Bi2Pb2In in I4/mmm
functional: DFT-r2SCAN
formation energy: 0.08 eV/atom

InSb2S4Cl in C2/m
functional: DFT-r2SCAN
electronic permittivity: 8.55

PbGe2O6 in P321, carriers: electrons, level: amset-hse06, length: 40, thickness: 5, oxide: 1.5, gates: 1, supply: 1, off: -10
functional: DFT-HSE06
subthreshold swing of the n-type transistor: 67 mV per decade
drain-induced barrier lowering of the n-type transistor: 37 mV/V
mobility of electrons along the channel: 413 cm²/(V s)
rate at which polar phonons scatter the channel's electrons: 22.3 per ps

TlAgTe2 in I-42d
functional: r²SCAN+rVV10
bulk modulus: 41 GPa

AlBe3AsTe3 in Pmn21
functional: HSEsol
calculated least direct gap: 2.52 eV
calculated band gap with spin-orbit coupling: 2.15 eV
density: 4.81 g/cm³
energy above competing phases: 55 meV/atom

Cu3LiH4 in I-42m
functional: DFT-HSE06
net magnetic moment: 0.00 μB/atom

WCu4O5 in I-4, temperature: 600, bands: hse06, carriers: holes, doping: 19
functional: AMSET without the carriers' screening of phonons (r²SCAN's bands fitted to HSE06's, with spin-orbit coupling)
Seebeck coefficient with 10¹⁹ holes per cm³ at 600 K by AMSET: 509 μV/K
peak power factor with holes at 600 K by AMSET: 10.4 μW/(cm K²)
peak power factor with holes at 600 K by AMSET along the best axis: 32.2 μW/(cm K²)
ratio of the best axis's peak power factor with holes at 600 K by AMSET to the worst axis's at that doping: 680.1
peak figure of merit with holes at 600 K for an assumed lattice: 0.42

Ga3Rh2Li in P-3m1, spin-orbit: if heavy
functional: DFT-r2SCAN
phonon-limited resistivity at 300 K along the best direction in r2SCAN, with any correction for spin-orbit coupling: 16.05 μΩ cm
ratio of the highest to the lowest resistivity by direction in r2SCAN, with any correction for spin-orbit coupling: 1.61
phonon-limited resistivity at 77 K by Ziman's formula in r2SCAN, with any correction for spin-orbit coupling: 3.44 μΩ cm
rise of the phonon-limited resistivity with temperature at 300 K in r2SCAN, with any correction for spin-orbit coupling: 0.353 % per K
Drude lifetime of the electrons at 300 K in r2SCAN, with any correction for spin-orbit coupling: 7.8 fs
plasma energy in r2SCAN, with any correction for spin-orbit coupling: 5.83 eV